Computed values

ordered Cd0.5Zn0.5Te (R3m), under biaxial strain of +2% in the (0001) plane by DFT-PBE => lowest q = 0 optical phonon frequency ν_opt (minus sign if imaginary) 35.18 cm⁻¹
cubic perovskite cesium lead fluoride, +0.5% [001] uniaxial strain by DFT-PBEsol => lowest q = 0 optical phonon frequency ν_opt (minus sign if imaginary) -74.09 cm⁻¹
cubic RbGeBr3 (Pm-3m) by SevenNet-0 (machine-learned potential) => lowest q = 0 optical phonon frequency ν_opt (minus sign if imaginary) -95.32 cm⁻¹
CdMgW2O8 (P2) by PET-OMat-S (machine-learned potential) => lowest q = 0 optical phonon frequency ν_opt (minus sign if imaginary) 92.99 cm⁻¹
PtNiSn2 (P-3m1) by PET-OMat-S (machine-learned potential) => lowest q = 0 optical phonon frequency ν_opt (minus sign if imaginary) 113.7 cm⁻¹
chalcopyrite copper indium diselenide, under biaxial strain of -0.75% in the (001) plane by DFT-PBEsol => lowest q = 0 optical phonon frequency ν_opt (minus sign if imaginary) 56.09 cm⁻¹
BaZrIn3Sn3 (P4mm) by SevenNet-0 (machine-learned potential) (remark: doubtful: it relaxed to a cell whose proportions differ from the given one's by over 8%) => lowest q = 0 optical phonon frequency ν_opt (minus sign if imaginary) -33.90 cm⁻¹
Mg2GeSiN4 (Pc) by PET-OMAD-S (machine-learned potential) => lowest q = 0 optical phonon frequency ν_opt (minus sign if imaginary) 169.4 cm⁻¹